Computed values

formula & system & method & remark & excess normal force per unit width per face along the 5.25 Å cell edge (positive in tension) [N/m] & excess in-plane normal force per unit width per face perpendicular to the 5.25 Å cell edge (positive in tension) [N/m] & magnitude of the shear component of the excess stress per face along the 5.25 Å axis [N/m] \\
\hline
a free-standing (011) film of 3 cation layers cut from polar orthorhombic (Pca21) Hf0.5Zr0.5O2 & polar axis c, Hf and Zr in alternate planes, bare, faces named by its polarization as cut & r²SCAN+rVV10 & not checked against measurements; the film left that phase as it relaxed, and what it became depends on the search & 0.54 & 3.80 & 0.57 \\